Calculated properties

compound	case	functional	remark	lowest-formation-energy charge state with the Fermi level at the valence band edge of amorphous HfO2 [e]	equilibrium defect charge in the n-type limit, EF = EC of amorphous HfO2 [e]
missing O atom with H added, near the boundary of amorphous HfO2 on amorphous SiO2	depth in a-SiO2 = 5.5 Å, relative to interface 1	TASK	one site in one model; shallow levels aren't counted; the passivant doesn't stay bonded at the defect; its depth differs with its charge	1	-1
O vacancy in the vicinity of the a-Al2O3/a-HfO2 interface	z = 0.9 Å into a-Al2O3 (z = 0 at interface 1), bonding neighbors: 2 Al, 1 Hf	r2SCAN meta-GGA	one site in one model; shallow levels aren't counted; a lower structure may be missing	2	0.00